When one H2O molecule in a-SiO2 (normal density, bond-switching model) (at one cell's bottleneck, in a ring of 7 Si and 7 O atoms, centred 2.37 Å from the nearest atom of the undisturbed glass, closest contact H to O 1.72 Å, at the transition state) is calculated with r2SCAN+rVV10 (remark: the glass is a bond-switching model), the Bader charge of the molecule is -0.02 e, the longest bond length in the molecule is 0.967 Å, the largest displacement of an atom of the glass is 0.30 Å and the strain energy of the glass is 0.28 eV.